Simulation summary

Task: estimate the r2SCAN with HSE06 band edges result for the tellurium vacancy in bodieite (Bi2(SO4)(TeO3)2) (under the most favorable growth conditions for the defect) (remark: further charges may be stable).
Answer: E_f(q = +2, EF = E_VBM) 1.53 eV, E_f(q = +1, EF = E_VBM) 2.50 eV, E_f(q = 0, EF = E_VBM) 4.02 eV, E_f(q = -1, EF = E_VBM) 6.50 eV, E_f(q = -2, EF = E_VBM) 8.59 eV and E_f(q = -3, EF = E_VBM) 11.12 eV

Task: estimate the r2SCAN+rVV10 with HSE06 band edges result for a silver-on-gold antisite defect in AgAuCl4 (silver tetrachloroaurate) (C2/c, No. 15) (chemical potential limit: equilibrium with host decomposition phases) (remark: further charges may be stable).
Answer: E_f(q = 0, EF = E_VBM) 0.87 eV, E_f(q = -1, EF = E_VBM) 2.14 eV and E_f(q = -2, EF = E_VBM) 4.34 eV

Task: estimate the r2SCAN+rVV10 with HSE06 band edges result for the germanium vacancy in GeS2 (germanium disulfide) (P4_2/nmc, No. 137) (under the most favorable growth conditions for the defect).
Answer: E_f(q = -4, EF = E_VBM) 9.98 eV

Q: What does r2SCAN with HSE06 band edges give for a sulfur-on-mercury antisite defect in Mg3HgS4 (magnesium mercury sulfide) (P-43m, No. 215) (under the most favorable growth conditions for the defect)?
A: The E_f(q = +3, EF = E_VBM) is 0.91 eV, the E_f(q = +2, EF = E_VBM) is 0.83 eV, the E_f(q = +1, EF = E_VBM) is 1.27 eV, the E_f(q = 0, EF = E_VBM) is 2.23 eV, the E_f(q = -1, EF = E_VBM) is 4.35 eV and the E_f(q = -2, EF = E_VBM) is 6.67 eV.